{"formula": "Ta3Co", "sg": "Pm-3n", "case": "Ti_Ta, sublattice concentration 1/24", "xc": "DFT (r2SCAN)", "N(E) within ~0.4 eV of E_F [states/eV per atom]": 0.658}
{"formula": "Fe3Co4Ge", "sg": "P4/mmm", "xc": "PBEsol+DMFT", "maximum long-time d-shell magnetic moment in the paramagnetic phase [Bohr magnetons]": 2.549, "largest instantaneous d-shell magnetic moment [Bohr magnetons]": 2.767}
{"formula": "Sb2OS2", "sg": "Cmc2_1", "xc": "WC", "remark": "doubtful: it relaxed to a cell whose proportions differ from the given one's by over 8%", "transverse wave speed c_T in a polycrystalline solid [km/s]": 2.069, "θ_D from the mean sound velocity [K]": 250.4}
{"formula": "Ni3Sn2(10-11) surface", "sg": "R-3m", "case": "4.4-Å-thick slab", "xc": "HISS", "calculated band gap E_g [eV]": 0.00}
{"formula": "ordered Ta0.75Nb0.25Ni4Al", "sg": "P-43m", "xc": "DFT-PBEsol", "remark": "doubtful: the cell and its end members may not have kept one structure", "ΔE_mix vs. F-43m NbNi4Al and F-43m TaNi4Al [meV per atom]": -0.202}
{"formula": "UCuSb2(100) surface", "sg": "P4/nmm", "case": "8.6-Å-thick slab", "xc": "DFT (LDA)", "magnetization M [μB per atom]": 0.55}
{"formula": "ordered Cs0.5K0.25Rb0.25InO", "sg": "P1", "xc": "DFT-PBEsol", "formation energy [eV per atom]": -1.12}
{"formula": "Co3PdNi2", "sg": "P4/mmm", "xc": "HISS", "N(E) within ~0.2 eV of E_F [states/eV per atom]": 0.431, "spin polarization around the Fermi energy [%]": -52.87, "maximum local spin moment [Bohr magnetons]": 2.276}